First-principles data

With PBEsol, we obtain for ZnSiO3 (R32) (-3% uniaxial strain along [0001], other dimensions held) an energy relative to the unstrained cell of 11.52 meV/atom and a uniaxial stress, positive in tension of -13.55 GPa.
Calculations on the cadmium zinc telluride Cd5ZnTe6 (P3m1, no. 156) ((11-20) biaxial strain, ε = +0.75%) with PET-OMAD-S (machine-learned potential) yield an energy relative to the unstrained cell of 0.792 meV/atom and a mean in-plane stress, positive in tension of 0.504 GPa.
Calculations on PdNiGeSi (Pmc21, no. 26) ((001) biaxial strain, ε = +1%) with PET-MAD-S 1.6 (machine-learned potential) yield an energy relative to the unstrained cell of 1.500 meV/atom and a mean in-plane stress, positive in tension of 1.688 GPa.
Calculations on HfTiZr2O8 (I-42m) (+1.5% uniaxial strain along [001], other dimensions held) with PET-OMat-S (machine-learned potential) yield an energy relative to the unstrained cell of 2.158 meV/atom and a uniaxial stress, positive in tension of 3.938 GPa.
With PBE+D3(BJ), we obtain for Na2ClBr (R-3m, no. 166) ((10-10) biaxial strain, ε = -1%) an energy relative to the unstrained cell of 0.696 meV/atom and a mean in-plane stress, positive in tension of -0.480 GPa.
With PBE, we obtain for Fe3Pt6Ni2Ag intermetallic (C2/m, no. 12) (+2.4% biaxial strain parallel to (010), zero out-of-plane strain) (remark: doubtful) an energy relative to the unstrained cell of 21.48 meV/atom.
With PBE, we obtain for the tungsten molybdenum oxide W3MoO12 (Pmm2, no. 25) (+1.5% [010] uniaxial strain) (remark: doubtful: it includes the strain energy of another functional's geometry) an energy relative to the unstrained cell of -0.304 meV/atom.
Calculations on 2H-WSe2 (P63/mmc, no. 194) ((0001) biaxial strain, ε = -1.2%) with PET-OMAD-S+D3(BJ) (machine-learned potential) yield an energy relative to the unstrained cell of 4.497 meV/atom and a mean in-plane stress, positive in tension of -3.238 GPa.
Calculations on a sheet of ZrTi2SnS8 (+1% biaxial strain in its plane) with PET-MAD-S 1.6 (machine-learned potential) yield an energy relative to the unstrained cell of 1.911 meV/atom and a mean in-plane stress, positive in tension of 0.824 N/m.
Calculations on Ga3AlPAs3 (R3m, no. 160) (+2% biaxial strain parallel to (0001), zero out-of-plane strain) with PET-MAD-S 1.6+D3(BJ) (machine-learned potential) yield an energy relative to the unstrained cell of 9.126 meV/atom and a mean in-plane stress, positive in tension of 3.222 GPa.
Calculations on the titanium cobalt silicide TiCoSi (Pnma, no. 62) (+1.5% [010] uniaxial strain) with PET-MAD-S 1.6 (machine-learned potential) yield an energy relative to the unstrained cell of 1.450 meV/atom and a uniaxial stress, positive in tension of 2.426 GPa.
With r²SCAN, we obtain for the gallium aluminum arsenide Ga3AlAs4 (P3m1, no. 156) (+1.2% [0001] uniaxial strain) an energy relative to the unstrained cell of 1.510 meV/atom and a uniaxial stress, positive in tension of 1.810 GPa.
Calculations on cubic AlN (F-43m, no. 216) (uniaxial ε_[111] = +2.4%, ε_⊥ = 0) with PW91 yield an energy relative to the unstrained cell of 8.091 meV/atom and a uniaxial stress, positive in tension of 9.930 GPa.
Calculations on the tin silicide SnSi3 (P-4m2, no. 115) (+2.25% [110] uniaxial strain) with PBE yield an energy relative to the unstrained cell of 3.419 meV/atom and a uniaxial stress, positive in tension of 2.088 GPa.
With PBE+D3(BJ), we obtain for W2MoS3Se3 (Cm, no. 8) ((001) biaxial strain, ε = -0.75%) an energy relative to the unstrained cell of 1.837 meV/atom and a mean in-plane stress, positive in tension of -1.965 GPa.
With non-SCC DFTB (tight binding), we obtain for SiO2 (P6222, no. 180) ((0001) biaxial strain, ε = +2.4%) an energy relative to the unstrained cell of 6.423 meV/atom and a mean in-plane stress, positive in tension of 3.307 GPa.
With PBE+D3(BJ), we obtain for chalcopyrite CdSiAs2 (I-42d) (+4.5% biaxial strain in the (001) plane, other dimensions held) an energy relative to the unstrained cell of 40.11 meV/atom and a mean in-plane stress, positive in tension of 5.319 GPa.
With Stillinger-Weber (force field), we obtain for a 2D slab of tungsten molybdenum sulfide WMo2S6 (isotropic in-plane strain of +1.6%) an energy relative to the unstrained cell of 6.059 meV/atom and a mean in-plane stress, positive in tension of 2.070 N/m.
With Tersoff (force field), we obtain for SiGe7 (P-43m, no. 215) ((110) biaxial strain, ε = -1%) an energy relative to the unstrained cell of 2.576 meV/atom and a mean in-plane stress, positive in tension of -1.883 GPa.
With PBE+SOC, we obtain for K2HgO2 (I4/mmm) (-1% uniaxial strain along [110]) an energy relative to the unstrained cell of 0.405 meV/atom and a uniaxial stress, positive in tension of -0.610 GPa.
Calculations on a 2D slab of HfSnS2Te2 (uniaxially strained in-plane by +3%, normal to a shortest lattice vector) with PET-OMat-S (machine-learned potential) yield an energy relative to the unstrained cell of -0.851 meV/atom and a uniaxial stress, positive in tension of -0.274 N/m.
With MACE-MPA-0 (machine-learned potential), we obtain for zinc-blende GaAs (F-43m) (-1% uniaxial strain along [001]) an energy relative to the unstrained cell of 0.428 meV/atom and a uniaxial stress, positive in tension of -0.587 GPa.
Calculations on vacancy-ordered double perovskite K2PtBr6 (Fm-3m, no. 225) (+3% biaxial strain parallel to (001), zero out-of-plane strain) with LDA yield an energy relative to the unstrained cell of 6.403 meV/atom and a mean in-plane stress, positive in tension of 1.194 GPa.
Calculations on TiAl (P4/nmm) (+3% uniaxial strain along [110]) with r²SCAN (remark: doubtful) yield an energy relative to the unstrained cell of 3.137 meV/atom.